We ran r²SCAN with HSE06 band edges on Sc vacancy in BaPr2Sc2O7 [P42/mnm] (remark: 4f levels left out) and found that its triple donor level (3+/2+) above E_v is 0.09 eV, its triple donor level (3+/2+) below E_c is 5.08 eV, its double donor level (2+/+) above E_v is 0.83 eV, its double donor level (2+/+) below E_c is 4.35 eV, its transition level (+/2-) above E_v is 1.30 eV and its transition level (+/2-) below E_c is 3.88 eV.
When an Al substitutional on Si (Al_Si) in devitrite (Na2Ca3Si6O16) (2i site at (0.11, 0.9, 0.86)) is calculated with hybrid DFT (HSE06) (remark: further charges may be stable), the acceptor level (0/-) above E_v is 1.12 eV and the acceptor level (0/-) below E_c is 4.96 eV.